Simulation summary

crystal & system & theory & remark & C_Q (e²qQ/h) of ¹⁷O [MHz] & EFG asymmetry parameter η \\
\hline
amorphous InGaZnO4 & O atom (bonded to 3 In and 1 Ga; 3.99 Å from the defect) at interstitial H (charge -1; as a hydroxyl; nearest metals Ga at 2.4 Å, In at 2.5 Å, In at 2.7 Å, In at 2.9 Å and In at 3.1 Å) & DFT-r2SCAN & such values missed their lab check; a learned potential made the glass; metals trap two of the electrons, and in HSE06 such forms are almost never as stable as charge +1; includes a lasting rearrangement of the glass & 2.59 & 0.66 \\